Computed values

hexagonal Bi2O3 (space group P6_3mc), conduction electrons; HSE06 with spin–orbit coupling; Seebeck coefficient S at T = 900 K and doping concentration 1e+18 cm⁻³ -624 uV/K; Seebeck coefficient S at T = 900 K and doping concentration 1e+19 cm⁻³ -427 uV/K; Seebeck coefficient S at T = 900 K and doping concentration 1e+20 cm⁻³ -242 uV/K; Seebeck coefficient S at T = 900 K and doping concentration 1e+21 cm⁻³ -95 uV/K